Computed values

Calculations on Rb<sub>3</sub>NaNi<sub>2</sub>F<sub>8</sub> (P-3m1, trigonal) with PBE+U yield an average volume per atom of 18.3 Å3/atom.

With DFT (r2SCAN), we obtain for Cu3Au-type NbIr<sub>3</sub> a second-order elastic constant C<sub>44</sub> of 259.6 GPa, a Poisson's ratio ν<sub>H</sub> in the Hill approximation of 0.230, a longitudinal sound velocity v<sub>l</sub> (polycrystalline) of 5.760 km/s, a polycrystalline transverse sound velocity of 3.410 km/s and a Debye temperature from elastic wave velocities of 457.7 K.